Simulation summary

[HSEsol] α-BaO8P2Sn: calculated minimum direct energy gap = 5.893 eV [experimental value: optical gap = 3.65 eV (UV absorption edge, UV-Vis absorption)]
[PET-OMAD-S+D3(BJ) (machine-learned potential)] S4SnZr [P2/m, #10], uniaxial strain ∥ [001]: -2% (remark: without LO-TO splitting): highest-frequency Γ mode without LO–TO splitting = 345 cm⁻¹